DFT results

Crystal & Symmetry & Theory & Calculated minimum direct energy gap [eV] & Crystal density [g/cc] \\
\hline
Ba6Sb3Te2F11 & P3m1 & HSE06+D3 & 0.55 & 5.53 \\